DFT results

formula; case; method; result
β-Si3N4(0001) with 6.0 Cl and 6.0 NH per nm²; recoil ejection of H from the surface, outward normal impulse on the hydrogen atom, bound to 1 surface nitrogen atom and recessed 1.01 Å from the highest atom, recoil energy 5.4 eV, one trajectory in a 1.50 nm² cell at 0 K; r2SCAN molecular dynamics; "magnetic moment from the spin density inside the H's atomic spheres at a simulation time of 1.81 fs 0.00 μB; magnetic moment from the spin density inside the H's atomic spheres at a simulation time of 4.44 fs 0.00 μB; magnetic moment from the spin density inside the H's atomic spheres at a simulation time of 10.61 fs 0.33 μB; magnetic moment from the spin density inside the H's atomic spheres at a simulation time of 20.3 fs 0.37 μB; magnetic moment from the spin density inside the H's atomic spheres at a simulation time of 28.58 fs 0.38 μB; magnetic moment from the spin density inside the H's atomic spheres at a simulation time of 36.31 fs 0.38 μB"
(2×1)-reconstructed Si0.5Ge0.5(100) surface with every dimer atom capped by a single H; recoil ejection of H from the surface, single trajectory, topmost H bonded to 1 surface Ge atom and given 3.324 eV of kinetic energy along the outward normal, 1.22 nm² supercell, T = 0 K; r2SCAN molecular dynamics; "magnetic moment from the spin density inside the H's atomic spheres at a simulation time of 2.26 fs 0.00 μB; magnetic moment from the spin density inside the H's atomic spheres at a simulation time of 5.23 fs 0.00 μB; magnetic moment from the spin density inside the H's atomic spheres at a simulation time of 9.63 fs 0.32 μB; magnetic moment from the spin density inside the H's atomic spheres at a simulation time of 15.85 fs 0.36 μB"